{"compound": "single Ru atom adsorbed on the Ta(110) surface at a biaxial tensile strain of 1.5%", "method": "r2SCAN+rVV10", "shortest distance to an Ta atom at the most stable adsorption site [angstrom]": 2.41, "perpendicular height over the clean surface's highest atom, in the most favorable site [angstrom]": 1.68, "Bader partial charge at the energetically preferred site [e]": -1.02, "absolute Hirshfeld spin moment of the adatom at its most stable site [μB]": 0.00}